DFT results

* W (tungsten) (space group Im-3m), [100] tensile test under a steady hydrostatic tensile preload of 2 GPa, otherwise free to deform, stress and strain zeroed after preloading: r2SCAN spacing of the W-W neighbours stretched most by the load at 0% strain in tension 3.174 Å, spacing of the W-W neighbours stretched most by the load at 1% strain in tension 3.205 Å, spacing of the W-W neighbours stretched most by the load at 2.5% strain in tension 3.253 Å, spacing of the W-W neighbours stretched most by the load at 5% strain in tension 3.332 Å, spacing of the W-W neighbours stretched most by the load at 7.5% strain in tension 3.412 Å, spacing of the W-W neighbours stretched most by the load at 10% strain in tension 3.491 Å